Q: What does DFT-PBEsol give for VNbCoO6 (P1)?
A: The crystallographic density Dx is 4.891 g/cm3, the average nearest-neighbour interatomic distance is 1.801 Å, the length of lattice vector a is 3.603 Å, the lattice parameter b is 5.047 Å, the unit-cell edge length c is 6.499 Å and the mean bond length between the Co site and its 4 nearest neighbours is 2.034 Å.

Q: What does DFT (LDA) give for BaSrPdAg (F-43m)?
A: The volume per atom is 26.6 Å³ per atom.

Task: estimate the DFT-PBEsol result for Ga3InPSb3 (R3m).
Answer: ΘD (elastic) 257.5 K

Q: What does rVV10 give for MgSiS3 (R-3)?
A: The compression modulus is 78 GPa.

Task: estimate the PBEsol+SOC result for Fe7MnN2 (I4/mmm) (remark: not the ground state).
Answer: magnetization M 2.00 μB/atom

Q: What does WC give for MgHgTe2 (P3m1)?
A: The single-crystal elastic constant C13 is 29.93 GPa, the single-crystal elastic constant C33 is 64.02 GPa, the single-crystal elastic constant C44 is 10.04 GPa, the Hill-averaged Poisson ratio is 0.369, the polycrystalline longitudinal elastic wave velocity vl is 3.178 km/s and the speed of sound (shear waves, polycrystal) is 1.446 km/s.

Task: estimate the DFT-r2SCAN result for TaVGe4 (C2/m).
Answer: volume per atom 15.3 Å³ per atom

Task: estimate the DFT-PBEsol result for AlLuSi2O7 (C2).
Answer: E_f -3.09 eV atom⁻¹

Q: What does DFT-PBEsol give for RhFeZr2 (P4/mmm)?
A: The volume per atom is 16.4 Å³ per atom.

Task: estimate the PET-OMat-S (machine-learned potential) result for BiGaPt2Zr2 (I-42d) (remark: without LO-TO splitting).
Answer: maximum zone-center phonon frequency (no LO-TO splitting) 220 cm⁻¹

Task: estimate the WC result for Ga2AgLiS4 (I-42m).
Answer: min. optical phonon freq. at Γ (imag. as negative) 58.99 cm⁻¹

Task: estimate the N12 result for Bi2ScNaO6 (R3) (+3% biaxial strain in the (0001) plane).
Answer: calculated Eg (direct) 0.707 eV